Simulation summary

Task: estimate the r²SCAN result for europium thioaluminate (EuAl$_2$S$_4$) (Cccm, #66).
Answer: calculated band gap 1.15 eV